First-principles data

harmonic transition-state theory on optB88-vdW//rev-vdW-DF2 predicts that the reaction SiH3SiH2* → SiH3* + SiH2* on Si-terminated NiSi2(111) (remark: the same calculation in rev-vdW-DF2 missed its lab check on barriers) has a log10 of the forward rate constant in s⁻¹ (200 °C) of 3.9, a log10 of the forward rate constant in s⁻¹ (300 °C) of 5.3, a log10 of the forward rate constant in s⁻¹ (400 °C) of 6.3 and a log10 of the backward rate constant in s⁻¹ (300 °C, per site at unit coverages) of 4.2.
harmonic transition-state theory on optB88-vdW//rev-vdW-DF2 predicts that the reaction Al(N(CH3)2)(CH3)2* → Al(CH3)2* + N(CH3)2* on Mo(111) (remark: the same calculation in rev-vdW-DF2 missed its lab check on barriers; only an estimate, as no saddle converged) has a log10 of the forward rate constant in s⁻¹ (200 °C) of 8.0, a log10 of the forward rate constant in s⁻¹ (300 °C) of 8.9, a log10 of the forward rate constant in s⁻¹ (400 °C) of 9.6, a log10 of the backward rate constant in s⁻¹ (300 °C, per site at unit coverages) of 9.9 and a log10 of the reaction probability per collision from the gas (300 °C) of 0.0.
harmonic transition-state theory on optB88-vdW//rev-vdW-DF2 gives the reaction Ru(EtCp)(dmpd)* → Ru(dmpd)* + (EtCp)* on Ru(0001) precovered with 1.3 (EtCp) per nm² (1.59 nm² cell, dmpd: 2,4-dimethylpentadienyl) (remark: the same calculation in rev-vdW-DF2 missed its lab check on clean surfaces' barriers; DFT didn't follow the whole path; the saddle is mainly another motion than the bond's breaking; may be too fast, as any rise to the separated fragments isn't counted) a log10 of the forward rate constant in s⁻¹ (200 °C) of 1.3, a log10 of the forward rate constant in s⁻¹ (300 °C) of 3.3 and a log10 of the forward rate constant in s⁻¹ (400 °C) of 4.7.
harmonic transition-state theory on optB88-vdW//rev-vdW-DF2 gives *CH3CCHCCH → *CH2CCHCCH + *H on the Al/Ir-terminated IrAl(110) facet (remark: the same calculation in rev-vdW-DF2 missed its lab check on barriers) a log10 of the forward rate constant in s⁻¹ (200 °C) of 3.0, a log10 of the forward rate constant in s⁻¹ (300 °C) of 4.5, a log10 of the forward rate constant in s⁻¹ (400 °C) of 5.6 and a log10 of the backward rate constant in s⁻¹ (300 °C, per site at unit coverages) of 5.1.
harmonic transition-state theory on r2SCAN+rVV10//rev-vdW-DF2 gives CH3N(C)CH2CH(CH3)O(ads) → CH3N(C)CH2CH(CH2)O(ads) + H(ads) on the Ni(111) surface (remark: the same calculation in rev-vdW-DF2 missed its lab check on barriers) a log10 of the forward rate constant in s⁻¹ (200 °C) of 1.1, a log10 of the forward rate constant in s⁻¹ (300 °C) of 3.1, a log10 of the forward rate constant in s⁻¹ (400 °C) of 4.6 and a log10 of the backward rate constant in s⁻¹ (300 °C, per site at unit coverages) of 7.6.
harmonic transition-state theory on RPBE//rev-vdW-DF2 gives the surface reaction CHCC_ads → CHC_ads + C_ads at the Al/Sc-terminated (111) surface of Al3Sc (remark: a much lower path may exist) a log10 of the forward rate constant in s⁻¹ (200 °C) of -3.3, a log10 of the forward rate constant in s⁻¹ (300 °C) of -0.5 and a log10 of the forward rate constant in s⁻¹ (400 °C) of 1.5.
harmonic transition-state theory on r2SCAN+rVV10//rev-vdW-DF2 gives CH2N(ads) → HCN(ads) + H(ads) on the Rh(111) surface (remark: the same calculation in rev-vdW-DF2 missed its lab check on barriers; the slab's lower magnetic state isn't used) a log10 of the forward rate constant in s⁻¹ (200 °C) of 5.7, a log10 of the forward rate constant in s⁻¹ (300 °C) of 7.1, a log10 of the forward rate constant in s⁻¹ (400 °C) of 8.0 and a log10 of the backward rate constant in s⁻¹ (300 °C, per site at unit coverages) of 6.2.
harmonic transition-state theory on r2SCAN+rVV10//rev-vdW-DF2 predicts that the reaction SiH2Br* → SiHBr* + H* on Si-terminated ZrSi2(021) (axes c < a < b) (remark: the same calculation in rev-vdW-DF2 missed its lab check on barriers) has a log10 of the forward rate constant in s⁻¹ (200 °C) of 7.3, a log10 of the forward rate constant in s⁻¹ (300 °C) of 8.3, a log10 of the forward rate constant in s⁻¹ (400 °C) of 9.0 and a log10 of the backward rate constant in s⁻¹ (300 °C, per site at unit coverages) of 4.2.
harmonic transition-state theory on optB88-vdW//rev-vdW-DF2 predicts that cleavage of iodine from surface-bound SiI2CH3, with SiICH3 and I both staying adsorbed, on C54-TiSi2(111) terminated by silicon (remark: the same calculation in rev-vdW-DF2 missed its lab check on barriers) has a log10 of the forward rate constant in s⁻¹ (200 °C) of 11.9, a log10 of the forward rate constant in s⁻¹ (300 °C) of 12.1, a log10 of the forward rate constant in s⁻¹ (400 °C) of 12.2 and a log10 of the backward rate constant in s⁻¹ (300 °C, per site at unit coverages) of 10.5.
harmonic transition-state theory on rev-vdW-DF2 predicts that dissociation of adsorbed Ir(cyclo[CCHCHCHCH])(CH2CHCHCH2) into Ir(CH2CHCHCH2)* and cyclo[CCHCHCHCH]* on Ir(211) (remark: this method missed its lab check on barriers) has a log10 of the forward rate constant in s⁻¹ (200 °C) of -1.8, a log10 of the forward rate constant in s⁻¹ (300 °C) of 0.9, a log10 of the forward rate constant in s⁻¹ (400 °C) of 2.8 and a log10 of the backward rate constant in s⁻¹ (300 °C, per site at unit coverages) of 1.6.
harmonic transition-state theory on RPBE//rev-vdW-DF2 predicts that the reaction Al(CH3CH(CH2)CH3)2I* → Al(CH3CH(CH2)CH3)I* + CH3CH(CH2)CH3* on Al-terminated θ-CuAl2(001) (remark: an earlier saddle may be higher; no saddle was found on the path) has a log10 of the forward rate constant in s⁻¹ (200 °C) of 11.0, a log10 of the forward rate constant in s⁻¹ (300 °C) of 11.5, a log10 of the forward rate constant in s⁻¹ (400 °C) of 11.8, a log10 of the backward rate constant in s⁻¹ (300 °C, per site at unit coverages) of 7.5 and a log10 of the reaction probability per collision from the gas (300 °C) of -5.2.
harmonic transition-state theory on rev-vdW-DF2 gives the reaction star-C4* → CCC* + C* on Ni-terminated δ-Ni2Si(100) (axes b < a < c) (star-C4: three bare carbon atoms around a fourth) (remark: this method missed its lab check on barriers; the surface itself rearranges) a log10 of the forward rate constant in s⁻¹ (200 °C) of 4.8, a log10 of the forward rate constant in s⁻¹ (300 °C) of 6.3 and a log10 of the forward rate constant in s⁻¹ (400 °C) of 7.4.